First-principles data

## Te2SeO7 (#31)
r2SCAN and r2SCAN+rVV10 results
remark: signs depend on the cell's orientation
electronic contribution to the Pockels coefficient r33: 0.92 pm/V
electronic contribution to the Pockels coefficient r51: 0.52 pm/V
electronic contribution to the Pockels coefficient r23: -0.02 pm/V
electronic contribution to the Pockels coefficient r13: 0.53 pm/V
electronic contribution to the Pockels coefficient r42: -0.02 pm/V

## WZn2CaN4 (#31)
DFT (r2SCAN) results
remark: signs depend on the cell's orientation
electronic contribution to the Pockels coefficient r13: -1.60 pm/V
electronic contribution to the Pockels coefficient r33: 1.47 pm/V
electronic contribution to the Pockels coefficient r51: -1.55 pm/V
electronic contribution to the Pockels coefficient r42: -0.72 pm/V
electronic contribution to the Pockels coefficient r23: -0.73 pm/V

## Al2La6SiS14 (#143)
DFT (r2SCAN) results
remark: signs depend on the cell's orientation
electronic contribution to the Pockels coefficient r33: 0.15 pm/V
electronic contribution to the Pockels coefficient r11: -0.24 pm/V
electronic contribution to the Pockels coefficient r22: -0.12 pm/V
electronic contribution to the Pockels coefficient r13: -0.13 pm/V
electronic contribution to the Pockels coefficient r41: 0.00 pm/V
electronic contribution to the Pockels coefficient r51: -0.14 pm/V

## Pb2ZrTiO6 (R3m)
DFT (r2SCAN) results
remark: signs depend on the cell's orientation
electronic contribution to the Pockels coefficient r33: 1.76 pm/V
electronic contribution to the Pockels coefficient r51: 0.20 pm/V
electronic contribution to the Pockels coefficient r22: -0.67 pm/V
electronic contribution to the Pockels coefficient r13: 0.18 pm/V

## Mg3HgO4 (Pmn21)
DFT (r2SCAN) results
remark: signs depend on the cell's orientation
electronic contribution to the Pockels coefficient r33: 2.13 pm/V
electronic contribution to the Pockels coefficient r13: -0.52 pm/V
electronic contribution to the Pockels coefficient r23: -0.56 pm/V
electronic contribution to the Pockels coefficient r42: -0.52 pm/V
electronic contribution to the Pockels coefficient r51: -0.50 pm/V

## BaSrSi4O4N4 (P1)
DFT (r2SCAN) results
remark: signs depend on the cell's orientation
electronic contribution to the Pockels coefficient r53: -0.12 pm/V
electronic contribution to the Pockels coefficient r62: 0.12 pm/V
electronic contribution to the Pockels coefficient r21: 0.12 pm/V
electronic contribution to the Pockels coefficient r31: -0.12 pm/V
electronic contribution to the Pockels coefficient r51: 0.18 pm/V
electronic contribution to the Pockels coefficient r13: 0.19 pm/V

## MgZnSi2As4 (I-4)
DFT (r2SCAN) results
remark: signs depend on the cell's orientation
electronic contribution to the Pockels coefficient r63: -3.27 pm/V
electronic contribution to the Pockels coefficient r41: -3.20 pm/V
electronic contribution to the Pockels coefficient r13: -0.01 pm/V
electronic contribution to the Pockels coefficient r51: -0.01 pm/V

## ZrP2Se6 (#146)
r2SCAN and r2SCAN+rVV10 results
remark: signs depend on the cell's orientation
electronic contribution to the Pockels coefficient r22: -0.32 pm/V
electronic contribution to the Pockels coefficient r33: -0.21 pm/V
electronic contribution to the Pockels coefficient r41: 0.00 pm/V
electronic contribution to the Pockels coefficient r11: -0.09 pm/V
electronic contribution to the Pockels coefficient r51: 0.12 pm/V
electronic contribution to the Pockels coefficient r13: 0.08 pm/V

## Ca4SmO(BO3)3 (Cm)
DFT (r2SCAN) results
remark: signs depend on the cell's orientation
electronic contribution to the Pockels coefficient r42: -0.53 pm/V
electronic contribution to the Pockels coefficient r62: -0.77 pm/V
electronic contribution to the Pockels coefficient r31: 0.49 pm/V
electronic contribution to the Pockels coefficient r33: 0.34 pm/V
electronic contribution to the Pockels coefficient r21: -0.77 pm/V
electronic contribution to the Pockels coefficient r53: 0.48 pm/V

## Hf3O3N2 (#8)
DFT (r2SCAN) results
remark: signs depend on the cell's orientation
electronic contribution to the Pockels coefficient r62: -0.81 pm/V
electronic contribution to the Pockels coefficient r53: 0.71 pm/V
electronic contribution to the Pockels coefficient r21: -0.67 pm/V
electronic contribution to the Pockels coefficient r11: -0.17 pm/V
electronic contribution to the Pockels coefficient r31: 0.64 pm/V
electronic contribution to the Pockels coefficient r23: -0.05 pm/V

## AuCuY2O4 (#187)
DFT (r2SCAN) results
remark: signs depend on the cell's orientation
electronic contribution to the Pockels coefficient r22: -0.18 pm/V

## NbO2F (#9)
DFT (r2SCAN) results
remark: signs depend on the cell's orientation
electronic contribution to the Pockels coefficient r11: -3.95 pm/V
electronic contribution to the Pockels coefficient r33: -2.31 pm/V
electronic contribution to the Pockels coefficient r51: -1.63 pm/V
electronic contribution to the Pockels coefficient r21: -1.30 pm/V
electronic contribution to the Pockels coefficient r23: -1.39 pm/V
electronic contribution to the Pockels coefficient r53: -1.72 pm/V

## InZn3AgS5 (#1)
DFT (r2SCAN) results
remark: signs depend on the cell's orientation
electronic contribution to the Pockels coefficient r11: -1.63 pm/V
electronic contribution to the Pockels coefficient r31: 0.69 pm/V
electronic contribution to the Pockels coefficient r53: 0.68 pm/V
electronic contribution to the Pockels coefficient r21: 0.57 pm/V
electronic contribution to the Pockels coefficient r62: 0.56 pm/V
electronic contribution to the Pockels coefficient r13: -0.20 pm/V

## AlIn2ScO6 (#146)
DFT (r2SCAN) results
remark: signs depend on the cell's orientation
electronic contribution to the Pockels coefficient r33: 0.04 pm/V
electronic contribution to the Pockels coefficient r13: 0.12 pm/V
electronic contribution to the Pockels coefficient r11: 0.42 pm/V
electronic contribution to the Pockels coefficient r51: 0.12 pm/V
electronic contribution to the Pockels coefficient r41: 0.00 pm/V
electronic contribution to the Pockels coefficient r22: -0.19 pm/V

## Hf(H2PO4)(PO4)·2H2O (#4)
r2SCAN and r2SCAN+rVV10 results
remark: signs depend on the cell's orientation
electronic contribution to the Pockels coefficient r43: 0.04 pm/V
electronic contribution to the Pockels coefficient r22: 0.18 pm/V
electronic contribution to the Pockels coefficient r52: 0.01 pm/V
electronic contribution to the Pockels coefficient r12: -0.08 pm/V
electronic contribution to the Pockels coefficient r32: 0.04 pm/V
electronic contribution to the Pockels coefficient r61: -0.08 pm/V

## Bi5La3O12 (#217)
DFT (r2SCAN) results
remark: signs depend on the cell's orientation
electronic contribution to the Pockels coefficient r41: -0.73 pm/V

## YInWO6 (P42nm)
DFT (r2SCAN) results
remark: signs depend on the cell's orientation
electronic contribution to the Pockels coefficient r33: 0.26 pm/V
electronic contribution to the Pockels coefficient r51: 0.59 pm/V
electronic contribution to the Pockels coefficient r13: 0.64 pm/V

## RbBe2B3O7 (#31)
DFT (r2SCAN) results
remark: signs depend on the cell's orientation
electronic contribution to the Pockels coefficient r33: -0.46 pm/V
electronic contribution to the Pockels coefficient r23: 0.21 pm/V
electronic contribution to the Pockels coefficient r42: 0.23 pm/V
electronic contribution to the Pockels coefficient r51: 0.06 pm/V
electronic contribution to the Pockels coefficient r13: 0.06 pm/V

## YZrF7 (P21)
DFT (r2SCAN) results
remark: signs depend on the cell's orientation
electronic contribution to the Pockels coefficient r22: 0.05 pm/V
electronic contribution to the Pockels coefficient r12: -0.02 pm/V
electronic contribution to the Pockels coefficient r32: 0.01 pm/V
electronic contribution to the Pockels coefficient r43: 0.01 pm/V
electronic contribution to the Pockels coefficient r52: 0.02 pm/V
electronic contribution to the Pockels coefficient r41: 0.02 pm/V

## CdMgSe2 (#26)
r2SCAN and r2SCAN+rVV10 results
remark: signs depend on the cell's orientation
electronic contribution to the Pockels coefficient r33: 1.77 pm/V
electronic contribution to the Pockels coefficient r23: -0.92 pm/V
electronic contribution to the Pockels coefficient r51: -0.82 pm/V
electronic contribution to the Pockels coefficient r42: -0.90 pm/V
electronic contribution to the Pockels coefficient r13: -0.83 pm/V

## Au2SnS3 (Cmc21)
r2SCAN and r2SCAN+rVV10 results
remark: signs depend on the cell's orientation
electronic contribution to the Pockels coefficient r23: 1.72 pm/V
electronic contribution to the Pockels coefficient r13: 1.57 pm/V
electronic contribution to the Pockels coefficient r51: 1.18 pm/V
electronic contribution to the Pockels coefficient r42: 1.73 pm/V
electronic contribution to the Pockels coefficient r33: -0.26 pm/V

## AlNb3As6O24 (#146)
DFT (r2SCAN) results
remark: signs depend on the cell's orientation
electronic contribution to the Pockels coefficient r33: 0.72 pm/V
electronic contribution to the Pockels coefficient r11: 0.36 pm/V
electronic contribution to the Pockels coefficient r22: -0.20 pm/V
electronic contribution to the Pockels coefficient r41: 0.00 pm/V
electronic contribution to the Pockels coefficient r13: -0.11 pm/V
electronic contribution to the Pockels coefficient r51: -0.11 pm/V

## Zn5TeSe4 (#119)
DFT (r2SCAN) results
remark: signs depend on the cell's orientation
electronic contribution to the Pockels coefficient r51: 2.49 pm/V
electronic contribution to the Pockels coefficient r13: 2.48 pm/V

## MgGaAlTe2Se2 (C2)
r2SCAN and r2SCAN+rVV10 results
remark: signs depend on the cell's orientation
electronic contribution to the Pockels coefficient r43: 2.83 pm/V
electronic contribution to the Pockels coefficient r61: -3.35 pm/V
electronic contribution to the Pockels coefficient r12: -3.45 pm/V
electronic contribution to the Pockels coefficient r32: 2.84 pm/V
electronic contribution to the Pockels coefficient r22: -0.50 pm/V
electronic contribution to the Pockels coefficient r52: -0.23 pm/V